DFT results

hydrogen-passivated silicon (110) surface outside the reaction site, reaction Si2H6(g) → SiH3* + SiH3* (dissociative adsorption; SiH3 goes to the Ge atom and SiH3 to the Si atom) at two bonded surface atoms (bare Si and bare Ge), 1.25 nm² slab cell | transition-state theory on HSE06-D3(BJ)//r2SCAN+rVV10 (remark: r2SCAN+rVV10 missed its lab check on barriers) | log10 of the number of barrier crossings per second per free site from the gas at 1 Torr, 400 °C: 1.7 | log10 of the number of barrier crossings per second per free site from the gas at 1 Torr, 600 °C: 1.6 | log10 of the number of barrier crossings per second per free site from the gas at 1 Torr, 800 °C: 1.7 | log10 of the number of barrier crossings per second per free site from the gas at 1 Torr, 1000 °C: 1.7 | log10 k (s⁻¹) for barrier crossing from the adsorbed state, 400 °C: 8.3 | log10 k (s⁻¹) for barrier crossing from the adsorbed state, 600 °C: 9.1
Ge(110)-H surface, reaction GeH2(g) + H* → GeH3* (insertion in a surface bond) at a surface Ge atom, 1.36 nm² slab cell | r2SCAN+rVV10 | zero-point energy correction to the activation energy from the adsorbed state: -0.02 eV | ΔZPE of the transition state relative to the separated reactants: 0.06 eV | zero-point energy correction to the adsorption energy before reaction: 0.08 eV | zero-point energy correction to the reaction energy from the separated reactants to the product: 0.14 eV
Mg-doped tetragonal (P42/nmc) HfO₂ with Mg on 3.12% of cation sites and compensating vacancies on 1.56% of O sites, epitaxial constraint: polar phase (111), biaxial strain -1%, orientation of lowest energy for this phase, 1 SQS, Hf₃₁MgO₆₃ | GGA-PBEsol (remark: not checked against measurements; the tetragonal cell is distorted, and is tetragonal only on average) | theoretical energy gap (counting any defect levels): 4.3 eV
atomic Si adsorbed on Si-terminated NiSi2(111) | RPBE//rev-vdW-DF2 (remark: the same calculation in rev-vdW-DF2 missed its lab check) | E_f (vs. SiH₄(g), H₂(g)): 0.02 eV